Task: estimate the PBEsol result for the sodium copper zirconium sulfide Na2Cu2ZrS4 [C2/m].
Answer: enthalpy of formation -1.09 eV/atom

Q: What does HSE06+D3(BJ) give for the titanium vanadium bromide TiVBr6 [P-31m]?
A: The enthalpy of formation is -1.54 eV/atom.

Q: What does rev-vdW-DF2 give for SrGa4 intermetallic [I4/mmm] (remark: doubtful: it includes the strain energy of another functional's geometry)?
A: The enthalpy of formation is -0.43 eV/atom.

Q: What does SCAN give for ordered In0.75Al0.25As0.5Sb0.5 [Pmm2] (remark: doubtful: it includes the strain energy of another functional's geometry)?
A: The enthalpy of formation is -0.26 eV/atom.

Task: estimate the PBEsol result for ordered Cd0.5Zn0.5S0.5Se0.5 [Pmn21].
Answer: enthalpy of formation -0.66 eV/atom

Q: What does r2SCAN give for TiSiC2 [P63mc]?
A: The enthalpy of formation is -0.26 eV/atom.

Q: What does PET-MAD-S 1.6 (machine-learned potential) give for Sc2SnTe [R3m]?
A: The enthalpy of formation is -0.94 eV/atom.

Task: estimate the PET-OMAD-S (machine-learned potential) result for Ir3Pt3GeSi2 [P-62m].
Answer: enthalpy of formation -0.29 eV/atom

Q: What does HSE06 give for CrAl2Ga2 [Fmmm]?
A: The enthalpy of formation is 0.08 eV/atom.

Q: What does vdW-DF-cx give for strontium yttrium niobate [C2/m] (remark: doubtful: it includes the strain energy of another functional's geometry)?
A: The enthalpy of formation is -3.42 eV/atom.

Q: What does r2SCAN give for TiAu4 intermetallic [I4/m]?
A: The enthalpy of formation is -0.31 eV/atom.

Q: What does rMS-RPBEl give for Rh3Pt intermetallic [I4/mmm]?
A: The enthalpy of formation is -0.03 eV/atom.

Task: estimate the OFR2 result for NiNbAl2 [P4/mmm].
Answer: enthalpy of formation -0.43 eV/atom

Task: estimate the PET-OMat-S (machine-learned potential) result for BaCa2Mg intermetallic [Fm-3m].
Answer: enthalpy of formation 0.04 eV/atom

Q: What does PBEsol give for the lanthanum zirconium germanide LaZrGe [P4/nmm]?
A: The enthalpy of formation is -0.68 eV/atom.

Task: estimate the HSE06 result for the titanium palladium silicide TiPdSi [P-6m2].
Answer: enthalpy of formation -0.84 eV/atom

Task: estimate the HSE06 result for Nb6CN5 [P-6m2].
Answer: enthalpy of formation -1.13 eV/atom

Q: What does PBEsol give for the barium cadmium sulfide Ba2CdS3 [Immm]?
A: The enthalpy of formation is -1.54 eV/atom.

Q: What does r2SCAN give for ZrRhBi intermetallic [F-43m]?
A: The enthalpy of formation is -0.84 eV/atom.

Q: What does r2SCAN give for the strontium cobalt germanide Sr2Co3Ge [R-3m] (remark: doubtful: it relaxed to a cell whose proportions differ from the given one's by over 8%)?
A: The enthalpy of formation is 0.15 eV/atom.

Q: What does MACE-MPA-0 (machine-learned potential) give for K2NbRuO6 [Fm-3m]?
A: The enthalpy of formation is -1.96 eV/atom.

Task: estimate the r2SCAN result for Y2Sc2Sn2N [I4/mmm].
Answer: enthalpy of formation -1.27 eV/atom

Task: estimate the HSE06 result for CuPt2Zn intermetallic [I-4m2].
Answer: enthalpy of formation -0.36 eV/atom

Task: estimate the HSE06+D3(BJ) result for SnSc2Si3O11 [P1].
Answer: enthalpy of formation -2.81 eV/atom

Q: What does PET-OMAD-S (machine-learned potential) give for Sn4CdSe5 [I4/m]?
A: The enthalpy of formation is -0.45 eV/atom.

Q: What does PET-OMat-S (machine-learned potential) give for the molybdenum cobalt phosphide Mo4CoP [I422]?
A: The enthalpy of formation is -0.27 eV/atom.

Task: estimate the MACE-MPA-0 (machine-learned potential) result for AgInSSe [R-3m].
Answer: enthalpy of formation -0.32 eV/atom

Q: What does SevenNet-0 (machine-learned potential) give for the zinc zirconium lead oxide ZnZrPbO5 [P-1]?
A: The enthalpy of formation is -1.87 eV/atom.

Q: What does RPA@r²SCAN give for V3Co2Ir intermetallic [C2/m]?
A: The enthalpy of formation is -0.23 eV/atom.

Task: estimate the LDA result for ordered GaP0.5Sb0.5 [Pmc21].
Answer: enthalpy of formation -0.23 eV/atom

Task: estimate the LDA result for ZnCu2ICl3 [Cm].
Answer: enthalpy of formation -0.75 eV/atom

Task: estimate the LDA result for ordered Hf0.5Ti0.5Se2 [C2/c] (remark: doubtful: it includes the strain energy of another functional's geometry).
Answer: enthalpy of formation -1.26 eV/atom